DFT results

When perfect 60° dislocation with an interstitial Hf at its core, in Si in #227 (Burgers vector 1/2⟨110⟩, line along ⟨110⟩, glide plane (111), core structure: glide set, with a 5/7 ring and its core atoms paired along the line, one defect per 15.4 Å of line) is calculated with HSE06 on r²SCAN geometries (remark: not checked against measurements), the 0/-1 charge-state transition energy in the bulk crystal, away from the dislocation, referenced to the bulk valence band edge is 1.10 eV.